Calculated properties

- K2ZrPoO6 [#225]: SCAN+rVV10 ΔHf -2.13 eV atom⁻¹
- GaAl3N2As2 [#8], ε_biax = -1.5% in the (010) plane: TASK theoretical lowest direct bandgap 1.185 eV